Calculated properties

1. Ni2CuSn [Amm2], on the lattice of Ni2AgSn: SOGGA computed band gap 0.00 eV
2. C₁₂H₆S₆ [C2/c], with the lattice vectors of C₁₂H₆Se₆: HSE06+D3(BJ) computed band gap 1.86 eV
3. CaCuRuSi₂ [I-4m2], -0.5% (001) biaxial strain: DFT-HSE06 computed band gap 0.00 eV
4. MgNb2Pt9 [P4/mmm]: DFT-r2SCAN computed band gap 0.00 eV